Formula & System & Method & Remark & ⁶⁹Ga isotropic hyperfine coupling [MHz] & ⁶⁹Ga anisotropic hyperfine parameter b (A∥ = a + 2b) [MHz] \\
\hline
α-gallium(III) nitride & iron–lithium complex (Fe_Ga–Li_i), charge 0, spin 2, about Cs symmetry, nucleus: Ga with 4 N at 1.92 to 2.00 Å and 1 Li at 2.36 Å, 3.39 Å from the atom with the most spin, mean of 2 alike & HSE06 & the isotropic part lacks core polarization & 5.45 & 0.55 \\